{"compound": "PtAu3", "space_group": "P-6m2, no. 187", "system": "Co_Pt defect, 1 in 9", "method": "DFT (r2SCAN)", "remark": "doubtful: the run may have ended in a false, metastable or unconverged electronic or spin state", "mean distance from the doped site to its 12 nearest neighbours [Å]": 2.831}
{"compound": "L12 TaRh3", "system": "Al_Rh defect, 8.33% Al", "method": "DFT (r2SCAN)", "mean distance from the doped site to its 12 nearest neighbours [Å]": 2.748, "change in volume per atom [%]": 0.465}
{"compound": "Mg2PdZn5", "space_group": "I4/mmm, no. 139", "system": "Mn_Mg defect, 1 in 8", "method": "DFT (r2SCAN)", "mean distance from the doped site to its 12 nearest neighbours [Å]": 2.728, "change in volume per atom [%]": -0.945}
{"compound": "BaSr7Ti8O24", "space_group": "Pm-3m, no. 221", "system": "La_Sr defect (site 3 of 3), 1 in 7", "method": "DFT (r2SCAN)", "remark": "doubtful: a reported test of magnetic order or of stability may not show what is said of it", "mean distance from the doped site to its 12 nearest neighbours [Å]": 2.719}
{"compound": "rhombohedral KNbO3", "system": "Sc_K defect, 1 in 7", "method": "DFT (r2SCAN)", "remark": "doubtful: the result may have an error that comes from the set-up or the analysis", "mean distance from the doped site to its 12 nearest neighbours [Å]": 2.724}
{"compound": "Ba2Nb2O7", "space_group": "P21, no. 4", "system": "Cs_Ba defect (12-fold site), 1 in 8", "method": "DFT (r2SCAN)", "mean distance from the doped site to its 12 nearest neighbours [Å]": 3.231}
{"compound": "Co2Pt2Ni3", "space_group": "R-3m, no. 166", "system": "Fe_Ni defect (next to 6 Co and 6 Ni), 8.33% Fe", "method": "DFT (r2SCAN)", "remark": "doubtful: the cell, or its vacuum, may be too small for this result", "mean distance from the doped site to its 12 nearest neighbours [Å]": 2.548}
{"compound": "Ba2AgGa3", "space_group": "Fmmm, no. 69", "system": "Hf_Ba defect (next to 2 Ag and 10 Ga), 1 in 8", "method": "DFT (r2SCAN)", "mean distance from the doped site to its 12 nearest neighbours [Å]": 3.021, "change in volume per atom [%]": -10.06}